DFT results

According to rev-vdW-DF2, a two-dimensional crystal of SnP$_2$O$_6$F$_2$ (space group P$\bar{3}$, no. 147) (1 layer) has an electron affinity of 4.4 eV.

At the DFT-PBEsol level, the (100) K$_2$LaReN$_4$ surface (space group I$\bar{4}$, no. 82) (6.1 Å film) shows an electron affinity of 0.7 eV.

According to HISS, a (11$\bar{2}$0) surface slab of Gd$_2$O$_3$ (about 7 Å thick, with La for the outermost Gd) has an electron affinity of 0.8 eV.

According to DFT-PBEsol, the (0001) tysonite-type BiF$_3$ surface (7.2 Å film) has an electron affinity of 3.7 eV.

At the DFT-r2SCAN level, the (11-20) surface of Ga4N3P (space group R3m) (5.0 Å film) shows an electron affinity of 4.3 eV.

At the DFT-PBEsol level, the neutral V$_{Te}$ defect in a sheet of WMoSe$_2$Te$_2$ (36-atom cell) (remark: doubtful) shows an electron affinity of 4.1 eV.

According to DFT-HSE06, a (11-20) film of CaZrP2 (about 9 Å thick (on the ordered crystal's own axes), with Mg for the outermost Ca) has an electron affinity of 4.4 eV.

According to rSCAN, a two-dimensional crystal of Sn$_3$S$_4$Se$_2$ has an electron affinity of 5.3 eV.

At the HISS+SOC level, the (11$\bar{2}$0) ScInSe$_2$ surface (space group R3m, no. 160) (5.7 Å film) shows an electron affinity of 3.5 eV.

At the DFT-PBEsol level, the (010) Ag$_3$AuS$_2$ surface (space group Ibam, no. 72) (6.3 Å film) shows an electron affinity of 3.5 eV.

According to r²SCAN+D4, the (010) Cs$_2$TeO$_2$F$_4$ surface (space group C2/m, no. 12) (9.4 Å film) has an electron affinity of 2.4 eV.

At the LDA+U level, the (100) SrCaTi$_2$O$_6$ surface (space group I$\bar{4}$2m, no. 121) (8.1 Å film) shows an electron affinity of 3.6 eV.

At the DFT-r2SCAN level, the (010) AuGaS$_2$ surface (space group Cc, no. 9) (4.2 Å film) shows an electron affinity of 3.7 eV.

According to DFT-PBEsol, the (010) Ba$_3$In$_2$Bi$_4$ surface (space group C2/m, no. 12) (7.4 Å film) has an electron affinity of 3.2 eV.

At the r²SCAN+D3(BJ) level, a two-dimensional crystal of ZnBi$_2$F$_{12}$ (space group P$\bar{1}$, no. 2) (2 layers) shows an electron affinity of 8.0 eV.

According to vdW-DF-C09, the (010) LiC$_2$HO$_2$ surface (space group P$\bar{1}$, no. 2) (4.7 Å film) has an electron affinity of 3.3 eV.

At the DFT-r2SCAN level, the (100) AlAsO$_4$ surface (space group Cmmm, no. 65) (6.0 Å film) shows an electron affinity of 8.0 eV.

At the r²SCAN+rVV10 level, the (010) ScBi$_3$O$_6$ surface (space group P2$_1$/c, no. 14) (9.2 Å film) shows an electron affinity of 3.0 eV.

As measured, GeTe (R3m) has an electron affinity of 4.2 eV (2e+20 carriers per cm³, from Al-Al2O3-GeTe junction, tunnelling). At the MS0 level, a two-dimensional crystal of GeTe (space group P3m1, no. 156) (2 layers) (remark: doubtful) shows an electron affinity of 4.0 eV.

At the DFT-HSE06 level, the (010) surface of K2VCl3F (space group Immm) (4.9 Å film) (remark: not the ground state) shows an electron affinity of 1.4 eV.

At the DFT-HSE06 level, the (10-10) surface of delafossite CuGaO2 (space group R-3m) (5.1 Å film) shows an electron affinity of 5.1 eV.

At the HSE12 level, the (100) MgGa$_2$GeN$_4$ surface (space group I$\bar{4}$2m, no. 121) (11.4 Å film) shows an electron affinity of 5.5 eV.

According to DFT-r2SCAN, the (100) LiCl$_2$ surface (space group P$\bar{1}$, no. 2) (17.5 Å film) has an electron affinity of 4.2 eV.

According to DFT (LDA), a two-dimensional crystal of Hf$_3$S$_4$SeTe (space group Cm, no. 8) (1 layer) has an electron affinity of 5.2 eV.